Computed values

When a surface N atom (bonded to 3 Si; 2.0 Å below the adsorbate-free surface's top heavy atom) beside reacted acetylacetone (enol) (split into C5H7O2 (on Si) and H (on N)) on bare β-Si3N4(10-10) (coverage 0.76 per nm²) is calculated with HSE06 ΔSCF on r2SCAN+rVV10 geometries (remark: its lab check passed, but had no case like this; other products may be lower), the core-level N 1s binding energy (from the vacuum level of the adsorbate-free surface, calibrated to one measured line) is 403.20 eV and the core-level N 1s binding-energy shift (relative to the substrate's own line) is -0.39 eV. We ran HSE06 ΔSCF on r2SCAN+rVV10 geometries on an N atom (bonded to 2 H and N, and to Al of the surface; donating an H bond to N; one of 2 alike) of intact adsorbed N2H4 on bare AlN(10-10) (coverage 1.08 per nm²) (remark: its lab check passed, but had no case like this) and found that its core-level N 1s binding energy (from the vacuum level of the adsorbate-free surface, calibrated to one measured line) is 406.64 eV and its core-level N 1s binding-energy shift (relative to the substrate's own line) is 5.51 eV.